Computed values

compound	system	method	remark	vacuum level (VL) shift due to the adsorbate, referenced to the adsorbate-free surface [eV]
am-SiO₂ with a surface OH concentration of 4.1 per nm²	adsorbed product of the step (O)2Hf(NEtMe)2* + H2O → (O)2Hf(NEtMe)(OH)* + HNEtMe (earlier: Hf(NEtMe)4 binds at O-H and loses NEtMe as HNEtMe, then the grafted group loses NEtMe as HNEtMe to another O-H), θ = 0.69 nm⁻²	r2SCAN on r2SCAN+rVV10 geometries	one small patch, and a learned potential made the glass; the surface is metastable, as it has a lower form; the product may have lower forms	-0.29
bare monoclinic-phase HfO₂ (1̄11) substrate	intact adsorbed SiMe3Cl, θ = 0.76 nm⁻²	r2SCAN on r2SCAN+rVV10 geometries	at best metastable, as a reacted form is lower	-0.85
clean (0001)-oriented α-Al₂O₃ surface	intact adsorbed Ru(EtCp)2, θ = 0.73 nm⁻²	r2SCAN on r2SCAN+rVV10 geometries	-	-1.10